Simulation summary

Within PET-MAD scaled to r2SCAN, in a cluster expansion on structures that the potential relaxed and DFT didn't, Ba3Al2Si2 in Immm (pair: Al Si) (remark: or higher) is found to have a DFT-scaled temperature for complete loss of chemical long-range order from an MLIP cluster expansion (CE) of 4000 K.